First-principles data

formula & case & functional & remark & stable charge state q for E$_F$ anywhere in the Si$_{0.5}$Ge$_{0.5}$ band gap [e] \\
\hline
regular Si-Si bond with added NH near the interface of SiO2 on Si0.5Ge0.5(001) strained to Si & 1.6 Å from interface 1 on the Si$_{0.5}$Ge$_{0.5}$ side & HISS & one site in one model; shallow levels aren't counted; a lower structure may be missing & 0.00 \\